According to DFT-HSE06, Ru2Co2NiAl5 intermetallic (Amm2) has a near-Fermi-level density of states (DOS, window half-width ≈ 0.2 eV) of 0.195 states/eV per atom, a spin polarization P close to the Fermi level of 6.09 % and a maximum spin magnetic moment on a single atom of 1.006 μ_B.
According to DFT-PBEsol, the (11-20) surface of Co3Pt3Ni (R3m) (4.0 Å film) has a workfunction of 5.01 eV.
At the DFT-HSE06 level, ordered Al0.5Ga0.5B2 (Immm) shows a near-Fermi-level density of states (DOS, window half-width ≈ 0.4 eV) of 0.119 states/eV per atom.
At the DFT-PBEsol level, NbAlF5 (niobium aluminum fluoride) (C2/m) (remark: doubtful: it relaxed to a cell whose proportions differ from the given one's by over 8%) shows an average volume per atom of 13.0 A^3/atom.
At the PET-MAD-S 1.6 (machine-learned potential) level, ZnBeGe2As4 (C2) shows a formation energy of -0.22 eV atom⁻¹.
According to HSEsol, a two-dimensional structure of MoWSTe3 (P2_1/m) (1L nanosheet) has a computed minimum direct band gap of 1.603 eV.
At the PBEsol+DMFT level, Zr2CoNi intermetallic (P2_1/m) shows a long-time d-shell moment in the paramagnet (maximum over sites) of 0.090 μ_B, a highest instantaneous on-site magnetic moment of the d electrons of 1.425 μ_B and a quasiparticle mass renormalisation of 1.101.
At the DFT-PBEsol level, UIr3 (Pm-3m) shows a formation energy of -0.57 eV atom⁻¹.